1. near-interface H interstitial in the m-ZrO2(001)/a-SiO2 stack, on the a-SiO2 side, 0.7 Å from interface 1, bonds: 1 O at charge +1, 1 Si at charge -1: HSE06 (remark: one site in one model; one charge is only metastable; its depth differs with its charge; this method missed its lab check; includes rebonding) vertical trap level, charge 0 to +1, above the monoclinic ZrO2 valence band edge 0.04 eV, relaxation energy after the vertical transition from charge 0 to +1 6.35 eV, 1D configuration coordinate offset ΔQ, charge states +1/0 12.6 amu^½ Å